At the DFT-r2SCAN level, a Pb_Ag center in Mg₃Ag₂Ga₉ (space group C2/m) (1 out of 4) shows an a-axis lattice constant of 13.22 angstrom, a b of 9.896 angstrom, a cell length c of 4.229 angstrom, an average bond length at the dopant site (11 nearest neighbors) of 3.160 angstrom and a relative variation of the volume per atom of 6.233 %.

At the DFT (LDA) level, an Oᵢ⁰ center in V (vanadium) (space group Pm-3n) (32 atoms per supercell, pure elements as reference) (remark: doubtful: it includes the strain energy of another functional's geometry) shows a ΔE_f of -4.81 eV.

At the r2SCAN+SOC level, the (100) surface of Cd3Zn3S4Se2 (space group C2) (12.1 Å film) (remark: doubtful: it includes the strain energy of another functional's geometry) shows a surface energy γ of 0.41 J m⁻².

According to DFT-PBEsol, Cu₅Zn₂Al (space group I4/mmm) has a minimum optical phonon frequency ω_min at the Γ point (imaginary modes negative) of 130.7 cm-1.

At the DFT-r2SCAN level, a Si_As center in AlAs (aluminum arsenide) (space group P4₂/mnm) (1 out of 16) shows a substitutional energy of 2.48 eV.

According to HSE12s, a P_Sb center in a sheet of BiSbSeTe₂ (1 out of 7) (remark: doubtful) has an E_vac − E_VBM of 5.54 eV.

According to DFT-r2SCAN, Zr₂CoNi₃Ge₃ (space group Amm2) has a formation energy from the elements of -0.55 eV per atom.

According to DFT-HSE06, an In_Bi center in Bi₂O₂Te (bismuth oxytelluride) (space group I4/mmm) (10% In doping) has a calculated widest DOS gap near the Fermi level E_F of 0.461 eV and a calculated HOMO-LUMO gap of 0.461 eV.

According to DFT-PBEsol, a Se_S center (site 3 of 3) in alpha-gadolinium sesquisulfide (1 out of 24) has an a-axis lattice constant of 7.261 angstrom, a b of 3.906 angstrom, a cell length c of 15.08 angstrom, an average bond length at the dopant site (6 nearest neighbors) of 2.896 angstrom and a relative variation of the volume per atom of 0.621 %.

According to DFT-r2SCAN, a Ti_Zr center in ZrNb₃C₃ (space group R3m) (1 out of 4) has a substitutional energy of -0.13 eV.

According to rev-vdW-DF2, V₂Nb₃Ta₂C₇ (space group R3m) has a density of states within about 0.4 eV of the Fermi energy of 0.426 states/eV per atom.

At the DFT-r2SCAN level, a Sr₂CaAu(010) slab (space group Pnma) (film thickness 5.2 Å) shows a ⟨d_NN⟩ of 3.099 angstrom, a separation of the film's two opposite outermost atomic planes of 3.744 angstrom and a minimum interatomic distance of 3.072 angstrom.

According to DFT-r2SCAN, a Hf₂TaIr(110) slab (space group P4/mmm) (film thickness 9.2 Å) has a density of states within about 0.2 eV of the Fermi energy of 0.784 states/eV per atom.

At the AK13 level, a V_B⁰ center in Al₃BP₂As₂ (space group Pmm2) (cell size N_atoms = 72) (remark: doubtful: the moment doesn't fit the electron count, so bands are partly filled on this k-mesh) shows a net spin magnetization integrated over the cell of 2.263 μB and a maximum local spin moment of 0.318 μB.

According to vdW-DF2, Cs₂LiCrBr₆ (space group P-3m1) has a net magnetization of 0.30 μ_B/atom.

At the DFT-PBEsol level, BaLaZn2Si2 (space group P-3m1) shows a formation energy from the elements of -0.54 eV per atom.

According to PBEsol+SOC, a CeCo₂Ge₂(100) slab (space group I4/mmm) (film thickness 4.0 Å) has a surface energy γ of 1.41 J m⁻².

According to DFT-r2SCAN, Cu substituting for Pt in A15 Mo3Pt (space group Pm-3n) (1 in 8) has a density of states within about 0.4 eV of the Fermi energy of 0.919 states/eV per atom.

According to DFT-HSE06, a Mo_Sr center in SrAl₄O₇ (strontium dialuminate) (space group C2/c) (1 out of 4) has an a-axis lattice constant of 13.02 angstrom, a b of 9.001 angstrom, a cell length c of 5.528 angstrom and a relative variation of the volume per atom of -1.460 %.

At the DFT-PBEsol level, Zr3TiO8 (space group Immm) shows a mean high-frequency relative permittivity of 5.764 and a direction-averaged n(0) of 2.401.

According to DFT-r2SCAN, In3GaAl4As8 (space group Pm) has an electron band mass of 0.09 m₀.

According to r2SCAN+SOC, a Cu_Mg⁰ center (13-fold site) in Mg₄IrCu (space group P4/mmm) (24 atoms per supercell, pure elements as reference) has a ΔE_f of 0.89 eV.

At the vdW-DF level, the (010) surface of SrMgZn2F8 (space group Cmmm) (10.6 Å film) (remark: doubtful: it includes the strain energy of another functional's geometry) shows a surface energy γ of 0.57 J m⁻².

According to DFT-HSE06, an InGa₃Al₂As₆(100) slab (space group C2) (film thickness 6.1 Å) has a calculated band-gap energy of 0.92 eV.